Compound	Symmetry	Case	Functional	Remark	ΔE_sub [eV]
Rb2OsF2Br4	C2/m	Ga substituting for Os, 1 in 4	PBEsol	-	-3.0
AgCuCdGeSe4	#82	gold atom occupying a silver lattice site (Au_Ag), 1 in 4	PBEsol	-	0.4
Ba2AuGa3Al4	#115	lanthanum atom occupying a barium lattice site (La_Ba), 1 in 8	r2SCAN	-	-0.7
MoSi2-type Au2Al	-	indium atom occupying an aluminum lattice site (In_Al), 1 in 9	r2SCAN	-	0.8
La3ScO6	#36	phosphorus atom occupying an oxygen lattice site (P_O) (site 1 of 4), 1 in 24	r²SCAN+D3(BJ)-ATM	-	7.0
MgPb6S7	#2	tellurium atom occupying a sulfur lattice site (Te_S) (site 4 of 4), 1 in 14	r2SCAN	-	0.9
LiP	P21/c	Na substituting for Li (9-fold site), 1 in 32	HSE06	-	0.6
K2CoS2	#72	strontium atom occupying a potassium lattice site (Sr_K), 1 in 12	PBEsol	not the ground state	-1.4
Ca2MgO3	#71	phosphorus atom occupying an oxygen lattice site (P_O) (site 2 of 2), 1 in 15	MACE-MPA-0 (machine-learned potential)	-	6.2
Be12Fe	I4/mmm	Ti substituting for Fe, 1 in 4	r2SCAN	doubtful	-2.3
CaRuO3	#182	sodium atom occupying a calcium lattice site (Na_Ca), 1 in 6	AM05	doubtful: it includes the strain energy of another functional's geometry	3.2
CaPtAl	#129	hafnium atom occupying a calcium lattice site (Hf_Ca), 1 in 8	AM05	doubtful: it includes the strain energy of another functional's geometry	0.7
B20 NiSi	-	magnesium atom occupying a silicon lattice site (Mg_Si), 1 in 16	r²SCAN+rVV10	-	-0.8
AlBNP	#26	carbon atom occupying a nitrogen lattice site (C_N), 1 in 8	r2SCAN	-	2.6
Ni3Zn4	#176	gold atom occupying a zinc lattice site (Au_Zn) (next to 9 Ni and 3 Zn), 1 in 16	r2SCAN	-	0.6
Cs2AuBi	#63	phosphorus atom occupying a bismuth lattice site (P_Bi), 1 in 8	r²SCAN+rVV10	-	-0.1